Calculated properties

According to PBEsol ΔSCF on r2SCAN+rVV10 geometries, an O atom (in a molecule with no bond to the surface; bonded to C; one of 3 alike) of intact adsorbed tricarbonyl(1,3-cyclohexadiene)ruthenium on amorphous SiO2 with 4.1 OH groups/nm² (coverage 0.69 × 10¹⁴ cm⁻²) (remark: not checked against measurements; one small patch, and a learned potential made the glass; the surface is metastable, as it has a lower form) has a core-level O 1s binding-energy shift (relative to O bonded to C in gaseous Ru(chd)(CO)3) of -0.51 eV.
According to PBEsol (partly with r2SCAN force constants) + T-matrix and Boltzmann transport, an As_{Al} center in alpha-aluminum oxide (space group R-3c, #167) (+2 charge state, 1 × 10²⁰ defects per cm³, excluding phonon scattering by free carriers) (remark: the same calculation in r2SCAN missed its lab check on dopants that give free carriers; the defect's scattering is probably a little low) has a ⟨τph-def⁻¹⟩ at 2 THz (IFC perturbation only) of 0.11 ns⁻¹, a ⟨τph-def⁻¹⟩ at 3 THz (IFC perturbation only) of 0.59 ns⁻¹, a ⟨τph-def⁻¹⟩ at 4 THz (IFC perturbation only) of 2.1 ns⁻¹, a ⟨τph-def⁻¹⟩ at 6 THz (IFC perturbation only) of 22 ns⁻¹, a ⟨τph-def⁻¹⟩ at 8 THz (IFC perturbation only) of 65 ns⁻¹ and a ⟨τph-def⁻¹⟩ at 12 THz (IFC perturbation only) of 120 ns⁻¹.